Simulation summary

formula; system; theory; remark; result
HfCp2Me2 adsorbed on Si(100)-(2×1), with one OH and one H on each dimer, and every OH on the same side of the row; molecular adsorption, coverage 0.85 nm⁻²; HSE06-D3//r2SCAN+rVV10; not checked against measurements; E_ads (negative for stable adsorption) -0.86 eV
BBr3 adsorbate on the (101) surface of α-cristobalite SiO2 with a single silanol coverage of 4.9 per nm²; molecular adsorption, coverage 0.61 nm⁻²; HSE06-D3//r2SCAN+rVV10; the same calculation in r2SCAN+rVV10 missed its lab check; E_ads (negative for stable adsorption) -0.92 eV
atomic H adsorbed on GaN(0001), with OH on three in four of the top Ga atoms and H2O on the rest; adsorbate density 0.95 nm^-2; RPBE-D3//r2SCAN+rVV10; "not checked against measurements; a self-trapped state could be lower; the gap nearly closes, so it's sensitive to the cell and method; distant slab atoms move, so it may depend on the cell's size; the slab has an unscreened polarization field; the surface is metastable, as it has a lower form"; "E_ads (negative for stable adsorption) -1.61 eV; energy of adsorption from half an isolated H2 molecule 0.68 eV"
H2O adsorption complex on clean Mo(110); molecular adsorption, coverage 0.89 nm⁻²; r2SCAN+rVV10; "this method missed its lab check; at best metastable, as a reacted form is lower in r2SCAN+rVV10"; E_ads (negative for stable adsorption) -0.80 eV
tricarbonyl(1,3-cyclohexadiene)ruthenium adsorbed on bare W(110); coverage 0.88 per nm², intact; vdW-DF2; "the same calculation in r2SCAN+rVV10 missed its lab check; at best metastable, as a reacted form is lower in r2SCAN+rVV10"; E_ads (negative for stable adsorption) -2.42 eV
SiH3Cl/Ir(111) adsorption system; -; r2SCAN+rVV10//rev-vdW-DF2; "the same calculation in rev-vdW-DF2 missed its lab check; some starts fell apart, so it may be short-lived"; "adsorption energy (negative values indicate binding) -0.58 eV; formation energy relative to SiH4(g), HCl(g) and H2(g) -1.37 eV"
Al(CH3)2Cl/Ru(0001) adsorption system; -; RPBE//rev-vdW-DF2; "the same calculation in rev-vdW-DF2 missed its lab check; some starts fell apart, so it may be short-lived"; "adsorption energy (negative values indicate binding) -0.44 eV; formation energy relative to Al(s), CH4(g), HCl(g) and H2(g) -0.19 eV"
SiHMe3 adsorbed on hydroxylated monoclinic HfO2(-111), with 2.3 terminal OH, 2.3 bridging OH and 2.3 H2O per nm²; molecular adsorption, coverage 0.76 nm⁻²; ωB97M-V//r2SCAN+rVV10; not checked against measurements; E_ads (negative for stable adsorption) -0.70 eV
CCl4 adsorbed on hydroxylated α-Al2O3(0001), with 15.3 bridging OH per nm²; coverage 0.73 per nm², intact; HSE06-D3//r2SCAN+rVV10; not checked against measurements; E_ads (negative for stable adsorption) -0.49 eV
SiH2I2 adsorbed on Co/Si-terminated CoSi2(110); -; rev-vdW-DF2; this method missed its lab check; "adsorption energy (negative values indicate binding) -0.98 eV; formation energy relative to HI(g), SiH4(g) and H2(g) -2.31 eV"
SiCl2I2 adsorbed on the silicon-terminated (021) face of the C49 polymorph of TiSi2 (a axis shortest, b axis longest); -; RPBE//rev-vdW-DF2; the same calculation in rev-vdW-DF2 missed its lab check; "adsorption energy (negative values indicate binding) 0.37 eV; formation energy (gas-phase reference states: HCl, SiH4, HI, H2) -2.13 eV"
GaEt3 adsorbed on Ge(100)-(2×1), with one H on each dimer atom; coverage 0.78 per nm², intact; rev-vdW-DF2//r2SCAN+rVV10; not checked against measurements; E_ads (negative for stable adsorption) -0.61 eV
AlEt3 adsorbed on Si0.5Ge0.5(100), with OH on each dimer's Si and H on its Ge, on alternate sides of the row; molecular adsorption, coverage 0.82 nm⁻²; RPBE-D3//r2SCAN+rVV10; "not checked against measurements; one random arrangement of the alloy; counts from the monomer, though the vapour can be largely dimers; at best metastable, as a reacted form is lower in r2SCAN+rVV10"; E_ads (negative for stable adsorption) -1.28 eV
HfCl4 adsorbed on zinc-blende ZnS(110), with one H2S for each top Zn, a third of them split into SH and H; molecular adsorption, coverage 0.82 nm⁻²; HSE06-D3//r2SCAN+rVV10; "not checked against measurements; at best metastable, as a reacted form is lower in r2SCAN+rVV10"; E_ads (negative for stable adsorption) -1.15 eV
CpH adsorbed on bare NiSi(010), in the setting Pnma, whose b is the shortest axis; coverage 0.89 per nm², intact; vdW-DF2; "not checked against measurements; the thin slab distorts; the surface is metastable, as it has a lower form"; E_ads (negative for stable adsorption) -1.29 eV
HF adsorbed on Si-terminated TaSi2(10-12); -; rev-vdW-DF2; this method missed its lab check; adsorption energy (negative values indicate binding) -0.22 eV
Rh(acac)3 adsorbed on Rh(111) precovered with 1.3 acac per nm²; 1.57 nm² cell, acac: acetylacetonate; rev-vdW-DF2; this method missed its lab check on clean surfaces; "adsorption energy (negative values indicate binding) -1.82 eV; weakening of adsorption relative to the clean surface (positive if weaker) 0.62 eV"
CH3Cl adsorbed on Si/Ti-terminated Ti5Si3(0001); -; optB88-vdW//rev-vdW-DF2; "the same calculation in rev-vdW-DF2 missed its lab check; the program warned about an electronic state; some starts fell apart, so it may be short-lived"; "adsorption energy (negative values indicate binding) -0.79 eV; formation energy relative to CH4(g), HCl(g) and H2(g) 0.03 eV"
dichloro(tetramethylethylenediamine)cobalt adsorbed on bare Cu(111); molecular adsorption, coverage 1.14 nm⁻²; r2SCAN+rVV10; "this method missed its lab check; partly dissociated, with a bond stretched by over 18%; at best metastable, as a reacted form is lower in r2SCAN+rVV10"; E_ads (negative for stable adsorption) -1.93 eV
HfCp2Cl2 adsorbed on amorphous Si3N4 with 4.3 NH2 and 4.3 NH per nm²; molecular adsorption, coverage 0.86 nm⁻²; ωB97M-V//r2SCAN+rVV10; "not checked against measurements; one small patch, and a learned potential made the glass; the surface is metastable, as it has a lower form"; E_ads (negative for stable adsorption) -1.07 eV
atomic N adsorbed on fluorinated rutile TiO2(110), with 5.2 terminal F and 5.2 bridging F per nm²; adsorbate density 0.87 nm^-2; r2SCAN+rVV10; "not checked against measurements; depends on the slab's thickness; the surface is metastable, as it has a lower form"; "E_ads (negative for stable adsorption) -0.33 eV; energy of adsorption from half an isolated N2 molecule 4.46 eV"
aniline adsorbed on bare wurtzite ZnO(10-10); coverage 0.75 per nm², intact; r2SCAN+rVV10; -; E_ads (negative for stable adsorption) -1.91 eV
HCOOH adsorption complex on clean Co(0001); molecular adsorption, coverage 1.19 nm⁻²; vdW-DF2; the same calculation in r2SCAN+rVV10 missed its lab check; E_ads (negative for stable adsorption) -0.42 eV